Calculated properties

Calculations on monoclinic ordered Hf0.5Zr0.5O2 in Pc (-0.8% [001] uniaxial strain) with PBEsol yield a longest O–neighbour distance in the first coordination sphere of 2.243 angstrom and an average lateral strain of 0.216 %. Calculations on orthorhombic CdO4SnZn2 in Imm2 (at 2.5 GPa) with PBE+D3(BJ) yield a longest O–neighbour distance in the first coordination sphere of 2.261 angstrom and a ΔV/V_0 of -7.325 %. With PBEsol, we obtain for orthorhombic MoNb2O8Zr in Pmm2 (+3% [010] uniaxial strain) a longest O–neighbour distance in the first coordination sphere of 2.580 angstrom and an average lateral strain of -0.625 %. Calculations on orthorhombic O8TaW2 in Amm2 (-0.8% [010] uniaxial strain) with PBEsol yield a longest O–neighbour distance in the first coordination sphere of 2.089 angstrom and an average lateral strain of 0.161 %. Calculations on monoclinic GeO2 in C2/c (under biaxial strain of +0.5% in the (001) plane) with PBEsol yield a longest O–neighbour distance in the first coordination sphere of 1.758 angstrom and a lattice strain Δd/d_0 of the (001) planes of -0.147 %. With PBEsol, we obtain for monoclinic ordered Na0.5Li0.5TiO2 in C2/m (under biaxial strain of -2% in the (001) plane) a longest O–neighbour distance in the first coordination sphere of 2.254 angstrom and a lattice strain Δd/d_0 of the (001) planes of 0.985 %. Calculations on triclinic CuMnO2 in P-1 (at 5 GPa) with PBEsol yield a longest O–neighbour distance in the first coordination sphere of 1.920 angstrom and a ΔV/V_0 of -4.258 %. Calculations on orthorhombic Al2O3 in Pnnm (at 4 GPa) with PBE yield a longest O–neighbour distance in the first coordination sphere of 1.813 angstrom and a ΔV/V_0 of -10.11 %. With PBEsol, we obtain for monoclinic Cu5In3O4 in Cm (under biaxial strain of -3% in the (010) plane) a longest O–neighbour distance in the first coordination sphere of 1.868 angstrom and a lattice strain Δd/d_0 of the (010) planes of 4.459 %. Calculations on monoclinic ordered Sn0.5Ge0.25Si0.25O2 in Pm (under biaxial strain of -1.5% in the (001) plane) with PBEsol yield a longest O–neighbour distance in the first coordination sphere of 2.273 angstrom and a lattice strain Δd/d_0 of the (001) planes of 1.742 %. With PBEsol, we obtain for O2Ti-II (+0.8% [001] uniaxial strain) a longest O–neighbour distance in the first coordination sphere of 2.079 angstrom and an average lateral strain of -0.260 %. With PBEsol, we obtain for scotlandite (O3PbS) (under biaxial strain of +2.25% in the (010) plane) a longest O–neighbour distance in the first coordination sphere of 1.549 angstrom and a lattice strain Δd/d_0 of the (010) planes of -1.517 %.